Within r2SCAN+rVV10, the polar Pca2₁ phase of HfO2 with 12.5 cat.% La and 12.5 cat.% Ta (no applied stress, one quasirandom Hf24La4Ta4O64 supercell, lowest-energy route found for polarity inversion of 32 f.u., path unconstrained) (remark: not checked against measurements; the polar phase is strongly distorted; the saddle is unconfirmed) is found to have a ΔE_sw (switching barrier) of 4.2 meV per formula unit. magnesium-doped ZrO2 in the polar Pca2_1 phase, Mg on 3.12% of cation sites with compensating V_O on 1.56% of O sites (Zr31MgO63 SQS (one configuration), (111) film strained biaxially by 0%, collective polarization reversal with role reversal of polar and spacer layers) was studied in r²SCAN (remark: not checked against measurements), where its ΔE_sw (switching barrier) equals 41.0 meV per formula unit, its ΔE(reversed − initial), same dopant site occupancy equals 19.0 meV per formula unit and its spontaneous polarization P_s (half the switched charge along c) equals 47.6 μC/cm². Within LDA, orthorhombic Pca2₁ Hf0.5Zr0.5O2 (Hf16Zr16O64 SQS (one configuration), (001) film strained biaxially by -3%, collective polarization reversal with role reversal of polar and spacer layers) (remark: not checked against measurements) is found to have a ΔE_sw (switching barrier) of 57.2 meV per formula unit and a spontaneous polarization P_s (half the switched charge along c) of 64.9 μC/cm². polar orthorhombic (Pca21) ZrO2 with Y on 3.12% of the cation sites and Ta on 3.12% of the cation sites (stress-free, one quasi-random Zr30YTaO64 cell, uniform polarization reversal through the tetragonal structure) was studied in r2SCAN+rVV10 (remark: not checked against measurements), where its ΔE_sw (switching barrier) equals 39.0 meV per formula unit, its ΔE(reversed − initial), same dopant site occupancy equals -1.9 meV per formula unit and its spontaneous polarization P_s (half the switched charge along c) equals 53.3 μC/cm². Within PBEsol, polar o-phase HfO2 with Zr replacing 75% of the cations plane by plane, in adjacent cation planes normal to its b axis (homogeneous switching, Pca2_1 → Pbcm → Pca2_1 with O crossing the cation planes, stress-free Zr24Hf8O64 cell) (remark: not checked against measurements) is found to have a ΔE_sw (switching barrier) of 143.8 meV per formula unit, a ΔE(reversed − initial), same dopant site occupancy of -0.1 meV per formula unit and a spontaneous polarization P_s (half the switched charge along c) of 66.6 μC/cm². gadolinium-doped Hf0.5Zr0.5O2 in the polar Pca2_1 phase, Gd on 6.25% of cation sites with compensating V_O on 1.56% of O sites ((111) epitaxial film, biaxial strain of +2%, alloy modelled by one Hf15Zr15Gd2O63 SQS, spatially uniform switching by oxygen transit through the metal planes, via Pbcm) was studied in PBEsol (remark: not checked against measurements), where its ΔE_sw (switching barrier) equals 155.9 meV per formula unit, its ΔE(reversed − initial), same dopant site occupancy equals -2.7 meV per formula unit and its spontaneous polarization P_s (half the switched charge along c) equals 69.6 μC/cm². Within HSE06 on r2SCAN+rVV10 geometries, Lu-doped wurtzite GaN with Lu on 16.7% of cation sites ((0001) film, ε_xx = ε_yy = +1%, single SQS cell (Ga40Lu8N48), lowest unconstrained switching pathway found, 48 f.u. switched) (remark: not checked against measurements) is found to have a ΔE_sw (switching barrier) of 88.2 meV per formula unit. Within r2SCAN+rVV10, polar orthorhombic (Pca21) Hf0.5Zr0.5O2 with La on 3.12% of the cation sites, Al on 3.12% of the cation sites and compensating vacancies on 1.56% of the O sites (stress-free, one quasi-random Hf15Zr15LaAlO63 cell, uniform polarization reversal through the tetragonal structure) (remark: not checked against measurements; the tetragonal structure is distorted) is found to have a ΔE_sw (switching barrier) of 46.2 meV per formula unit, a ΔE(reversed − initial), same dopant site occupancy of 25.6 meV per formula unit and a spontaneous polarization P_s (half the switched charge along c) of 47.7 μC/cm². scandium-doped ZrO2 in the polar Pca2_1 phase, Sc on 6.25% of cation sites with compensating V_O on 1.56% of O sites ((001) film, ε_xx = ε_yy = -3%, single SQS cell (Zr30Sc2O63), lowest unconstrained switching pathway found, 32 f.u. switched) was studied in r2SCAN+rVV10 (remark: not checked against measurements; the path passes a structure below both polar states), where its ΔE_sw (switching barrier) equals 22.5 meV per formula unit. polar orthorhombic (Pca21) ZrO2 with Ge on 12.5% of the cation sites, with the dopants clustered on neighbouring sites (stress-free, Zr28Ge4O64 cell, uniform polarization reversal with the polar and spacer layers swapping roles) was studied in r2SCAN+rVV10 (remark: not checked against measurements), where its ΔE_sw (switching barrier) equals 14.1 meV per formula unit, its ΔE(reversed − initial), same dopant site occupancy equals 3.7 meV per formula unit and its spontaneous polarization P_s (half the switched charge along c) equals 35.5 μC/cm². Within HSE06 on r2SCAN+rVV10 geometries, wurtzite AlN doped with Sc (25% of all cation sites), with the dopants filling adjacent c-planes in sequence (stress-free conditions, Al36Sc12N48 computational cell, 48 formula units reversing polarization by the lowest-barrier unconstrained path located) (remark: not checked against measurements) is found to have a ΔE_sw (switching barrier) of 63.7 meV per formula unit. yttrium-doped ZrO2 in the polar Pca2_1 phase, Y on 6.25% of cation sites with compensating V_O on 1.56% of O sites ((111) film, ε_xx = ε_yy = 0%, single SQS cell (Zr30Y2O63), lowest unconstrained switching pathway found, 32 f.u. switched) was studied in r²SCAN (remark: not checked against measurements), where its ΔE_sw (switching barrier) equals 28.6 meV per formula unit.